compound	case	method	remark	result
interstitial O in non-crystalline InGaZnO₄	at a site where it rests at charge 0 as a peroxide ion, with O bonded to Ga at 2.04 Å, Zn at 2.16 Å, In at 2.27 Å, and O bonded to Ga at 2.06 Å, Ga at 2.15 Å, In at 2.42 Å	HSE06 (relaxed in HSE06)	a learned potential made the glass; not checked against measurements, and a related check on crystals missed; one site in one model	transition level below conduction band (0/-1) 0.55 eV; transition level below conduction band (-1/-2) 1.09 eV; transition level above valence band (0/-2) 1.82 eV; transition level above valence band (0/-1) 2.09 eV; transition level above valence band (-1/-2) 1.55 eV
N_O in amorphous In-Ga-Zn-O (In:Ga:Zn = 5:1:3)	at an O position whose bonds measured 1.91 and 1.99 Å to Zn and 2.25 Å to In before the defect was introduced	HSE06 (relaxed in HSE06)	a learned potential made the glass; not checked against measurements, and a related check on crystals missed; one site in one model	transition level below conduction band (+1/0) 0.17 eV; transition level below conduction band (0/-1) 0.67 eV; transition level above valence band (+1/-1) 1.55 eV; transition level above valence band (+1/0) 1.80 eV; transition level above valence band (0/-1) 1.31 eV
N_O in amorphous In-Ga-Zn-O (In:Ga:Zn = 4:2:3)	O site, first coordination shell in the undefected structure: 3 In at 2.07, 2.10, 2.17 Å	DFT (r2SCAN)	a learned potential made the glass; not checked against measurements, and a related check on crystals missed; the RPA puts such levels lower in energy; one site in one model	transition level below conduction band (+1/-1) 0.33 eV
N_O in amorphous In-Ga-Zn-O (In:Ga:Zn = 2:1:1)	oxygen position formerly bound to gallium (1.79 Å), zinc (1.93 Å) and indium (2.08 Å)	HSE06 (relaxed in HSE06)	a learned potential made the glass; not checked against measurements, and a related check on crystals missed; one site in one model	transition level below conduction band (+1/0) 0.58 eV; transition level below conduction band (0/-1) 0.09 eV; transition level above valence band (+1/-1) 2.06 eV; transition level above valence band (+1/0) 1.82 eV; transition level above valence band (0/-1) 2.30 eV
Cl_O defect in a-In-Zn-O (In/Zn = 1/1)	site average	HISS	a learned potential made the glass; not checked against measurements; some sites trap no further electrons; some of its traps are shallow in r2SCAN, and may ionise in a larger cell	transition level below conduction band (+1/-1) -0.82 eV
molecular O₂ interstitial defect in amorphous GaZnO (Ga/Zn = 1/2)	next to a void, where at charge 0 it settles as molecular O₂ in the triplet state, one O lacking metal bonds and the other forming a 2.48 Å bond to Zn	hybrid DFT (HSE06)	a learned potential made the glass; not checked against measurements, and a related check on crystals missed; one site in one model; includes a lasting rearrangement of the glass	transition level below conduction band (0/-2) 0.71 eV; transition level below conduction band (0/-1) 0.73 eV; transition level below conduction band (-1/-2) 0.68 eV
interstitial O in amorphous In-Ga-O with an In/Ga atomic ratio of 1/5	where at net charge 0 the defect is a peroxide dumbbell, its two O ends bound to Ga at 1.91/2.04 Å and 2.08/2.21 Å respectively	DD-PBE0	a learned potential made the glass; not checked against measurements, and a related check on crystals missed; one site in one model; includes a lasting rearrangement of the glass	transition level below conduction band (0/-2) 1.72 eV; transition level above valence band (0/-2) 2.70 eV
interstitial H in amorphous In-Ga-Zn oxide (In:Ga:Zn = 2:3:1)	174-atom sample no. 2	HISS	a learned potential made the glass; not checked against measurements	transition level below conduction band (+1/-1, between each charge's most stable site, counting only the hydride at -1) -0.47 eV; transition level below conduction band (+1/-1, between each charge's most stable site) -0.32 eV